Crystal & Symmetry & Theory & Remark & Result \\
\hline
ordered Rb$_{0.5}$K$_{0.5}$BiO$_2$ & C2, No. 5 & SevenNet-0 (machine-learned potential) & - & G$_{VRH}$ 12.86 GPa; Young's modulus E in the Hill approximation 32.10 GPa; ν$_{VRH}$ 0.248; isotropic aggregate V$_P$ 2.575 km/s; transverse wave speed c$_T$ in a polycrystalline solid 1.490 km/s; Debye temperature derived from elastic moduli 176.4 K \\
LaPdSi & I4$_1$md, No. 109 & PET-OMAD-S (machine-learned potential) & - & G$_{VRH}$ 19.35 GPa; Young's modulus E in the Hill approximation 54.38 GPa; C$_{11}$ 110.9 GPa; C$_{12}$ 76.87 GPa; C$_{13}$ 90.65 GPa; C$_{33}$ 132.8 GPa \\
SnGe$_4$Si & Cm, No. 8 & SevenNet-l3i5 (machine-learned potential) & - & G$_{VRH}$ 25.59 GPa; Young's modulus E in the Hill approximation 67.82 GPa; ν$_{VRH}$ 0.325; empirical Vickers hardness estimate 3.864 GPa; isotropic aggregate V$_P$ 4.499 km/s; transverse wave speed c$_T$ in a polycrystalline solid 2.290 km/s \\
ordered Mg$_{0.2}$Cd$_{0.4}$Zn$_{0.4}$S & Imm2, No. 44 & PET-OMAD-S (machine-learned potential) & - & G$_{VRH}$ 22.02 GPa; Young's modulus E in the Hill approximation 59.35 GPa; ν$_{VRH}$ 0.348; isotropic aggregate V$_P$ 4.809 km/s; transverse wave speed c$_T$ in a polycrystalline solid 2.323 km/s; Debye temperature derived from elastic moduli 277.5 K \\
Nb$_8$Ru$_3$IrCo$_{12}$ & R$\bar{3}$m, No. 166 & SevenNet-l3i5 (machine-learned potential) & - & G$_{VRH}$ 55.53 GPa; Young's modulus E in the Hill approximation 153.7 GPa; C$_{11}$ 305.4 GPa; C$_{12}$ 177.7 GPa; C$_{13}$ 174.9 GPa; C$_{33}$ 319.3 GPa \\
Pt$_3$ZnSb$_2$ & Cmcm, No. 63 & SevenNet-l3i5 (machine-learned potential) & - & G$_{VRH}$ 26.95 GPa; Young's modulus E in the Hill approximation 74.55 GPa; ν$_{VRH}$ 0.383; isotropic aggregate V$_P$ 3.400 km/s; transverse wave speed c$_T$ in a polycrystalline solid 1.480 km/s; Debye temperature derived from elastic moduli 183.0 K \\
Si$_2$S & P2$_1$/m, No. 11 & rev-vdW-DF2 & doubtful: it relaxed to a cell whose proportions differ from the given one's by over 8% & G$_{VRH}$ 28.86 GPa; Young's modulus E in the Hill approximation 69.54 GPa; ν$_{VRH}$ 0.205 \\
ordered CdSe$_{0.25}$Te$_{0.25}$S$_{0.5}$ & Amm2, No. 38 & PBEsol & - & G$_{VRH}$ 15.42 GPa; Young's modulus E in the Hill approximation 42.18 GPa; Γ-point frequency of the computational cell's topmost phonon branch 264.7 cm^-1; alloy formation enthalpy from the Amm2 parent compounds Cd$_4$SeTe$_3$ and Cd$_4$SeS$_3$ 20.66 meV/atom; ν$_{VRH}$ 0.367; isotropic aggregate V$_P$ 3.700 km/s \\
SrCuZn$_2$Ga & Imm2, No. 44 & PET-MAD-S 1.6 (machine-learned potential) & - & G$_{VRH}$ 27.71 GPa; Young's modulus E in the Hill approximation 72.09 GPa; ν$_{VRH}$ 0.301; isotropic aggregate V$_P$ 4.011 km/s; transverse wave speed c$_T$ in a polycrystalline solid 2.141 km/s; Debye temperature derived from elastic moduli 265.4 K \\
RuSbAs & P2$_1$/c, No. 14 & MACE-MPA-0 (machine-learned potential) & - & G$_{VRH}$ 75.74 GPa; Young's modulus E in the Hill approximation 189.6 GPa; ν$_{VRH}$ 0.251; isotropic aggregate V$_P$ 5.175 km/s; transverse wave speed c$_T$ in a polycrystalline solid 2.982 km/s; Debye temperature derived from elastic moduli 367.2 K \\
V8W & I4/mmm & MACE-MPA-0 (machine-learned potential) & - & G$_{VRH}$ 37.54 GPa; Young's modulus E in the Hill approximation 105.9 GPa; C$_{11}$ 296.8 GPa; C$_{12}$ 144.1 GPa; C$_{13}$ 148.2 GPa; C$_{33}$ 301.8 GPa \\
AgCuGa$_2$Se$_4$ & I$\bar{4}$, No. 82 & r2SCAN & - & G$_{VRH}$ 24.13 GPa; Young's modulus E in the Hill approximation 64.25 GPa; C$_{11}$ 84.81 GPa; C$_{12}$ 52.75 GPa; C$_{13}$ 53.72 GPa; C$_{33}$ 82.31 GPa \\
YBiO$_4$ & P2/c, No. 13 & SevenNet-0+D3(BJ) (machine-learned potential) & - & G$_{VRH}$ 48.58 GPa; Young's modulus E in the Hill approximation 127.2 GPa; ν$_{VRH}$ 0.309; isotropic aggregate V$_P$ 4.858 km/s; transverse wave speed c$_T$ in a polycrystalline solid 2.555 km/s; Debye temperature derived from elastic moduli 357.6 K \\
BaZnTiSe4 & P4/nbm & PET-OMat-S (machine-learned potential) & - & G$_{VRH}$ 13.35 GPa; Young's modulus E in the Hill approximation 33.84 GPa; C$_{11}$ 41.54 GPa; C$_{12}$ 13.79 GPa; C$_{13}$ 12.39 GPa; C$_{33}$ 60.69 GPa \\
TiNb3Co4Cu2 & Amm2 & PET-OMat-S (machine-learned potential) & - & G$_{VRH}$ 54.27 GPa; Young's modulus E in the Hill approximation 147.6 GPa; Γ-point frequency of the computational cell's topmost phonon branch 293.7 cm^-1; ν$_{VRH}$ 0.360; isotropic aggregate V$_P$ 5.505 km/s; transverse wave speed c$_T$ in a polycrystalline solid 2.578 km/s \\
Rb5TlCl2Br4 & Cm & PBEsol & - & G$_{VRH}$ 7.36 GPa; Young's modulus E in the Hill approximation 19.10 GPa; Γ-point frequency of the computational cell's topmost phonon branch 136.4 cm^-1; alloy formation enthalpy from the P$\bar{3}$m1 parent compounds Tl$_3$ClBr$_2$ and Rb$_3$ClBr$_2$ 1.580 meV/atom; ν$_{VRH}$ 0.297; isotropic aggregate V$_P$ 2.603 km/s \\
NaLi$_2$Rh$_3$S$_6$ & R$\bar{3}$, No. 148 & rev-vdW-DF2 & - & G$_{VRH}$ 38.20 GPa; Young's modulus E in the Hill approximation 97.71 GPa; ν$_{VRH}$ 0.279; isotropic aggregate V$_P$ 5.249 km/s; transverse wave speed c$_T$ in a polycrystalline solid 2.906 km/s; Debye temperature derived from elastic moduli 378.9 K \\
MgAgCuIn & F-43m & PET-OMat-S (machine-learned potential) & - & G$_{VRH}$ 18.29 GPa; Young's modulus E in the Hill approximation 50.80 GPa; C$_{11}$ 80.94 GPa; C$_{12}$ 73.81 GPa; C$_{44}$ 45.31 GPa; ν$_{VRH}$ 0.389 \\
Mg4Au3Ga & P4/mmm & PET-OMat-S (machine-learned potential) & - & G$_{VRH}$ 25.89 GPa; Young's modulus E in the Hill approximation 69.19 GPa; C$_{11}$ 91.87 GPa; C$_{12}$ 64.46 GPa; C$_{13}$ 62.61 GPa; C$_{33}$ 75.61 GPa \\
Ca$_2$Ir$_2$In & P4/mbm, No. 127 & PET-OMAD-S (machine-learned potential) & - & G$_{VRH}$ 32.74 GPa; Young's modulus E in the Hill approximation 87.62 GPa; C$_{11}$ 148.4 GPa; C$_{12}$ 99.71 GPa; C$_{13}$ 52.51 GPa; C$_{33}$ 123.7 GPa \\
ordered K$_{2.5}$Li$_{0.5}$As & R$\bar{3}$m, No. 166 & PBEsol & - & G$_{VRH}$ 6.71 GPa; Young's modulus E in the Hill approximation 17.63 GPa; C$_{11}$ 31.61 GPa; C$_{12}$ 14.23 GPa; C$_{13}$ 3.74 GPa; C$_{33}$ 35.85 GPa \\
MnIr$_4$ & I4/m, No. 87 & MACE-MPA-0 (machine-learned potential) & not the ground state & G$_{VRH}$ 181.8 GPa; Young's modulus E in the Hill approximation 460.0 GPa; C$_{11}$ 550.8 GPa; C$_{12}$ 221.7 GPa; C$_{13}$ 229.0 GPa; C$_{33}$ 481.4 GPa \\
MnPtCu$_2$ & I4/mmm, No. 139 & PET-OMat-S (machine-learned potential) & - & G$_{VRH}$ 60.91 GPa; Young's modulus E in the Hill approximation 160.6 GPa; C$_{11}$ 198.4 GPa; C$_{12}$ 130.1 GPa; C$_{13}$ 120.2 GPa; C$_{33}$ 189.0 GPa \\
LuScO$_2$ & R$\bar{3}$m, No. 166 & PBEsol & - & G$_{VRH}$ 58.67 GPa; Young's modulus E in the Hill approximation 152.9 GPa; C$_{11}$ 192.2 GPa; C$_{12}$ 68.40 GPa; C$_{13}$ 97.18 GPa; C$_{33}$ 294.0 GPa \\